{"formula": "WO(PO4)", "sg": "C2/c", "xc": "r²SCAN+U", "electron effective mass along c [mₑ]": 0.60, "effective electron mass along a* [mₑ]": 1.2, "electron effective mass along the b axis [mₑ]": 14}
{"formula": "C5H8NO4Tl", "sg": "No. 4", "xc": "r²SCAN+rVV10", "electron effective mass along the b axis [mₑ]": 0.90, "me* along a [mₑ]": 1.1}
{"formula": "Cs2PuBr4F2", "sg": "C2/m", "xc": "r²SCAN+rVV10", "electron effective mass along the b axis [mₑ]": 9.9}
{"formula": "Mg3TcH7", "sg": "No. 194", "xc": "r²SCAN", "electron effective mass in the ab plane [mₑ]": 1.1, "electron effective mass along c [mₑ]": 1.4}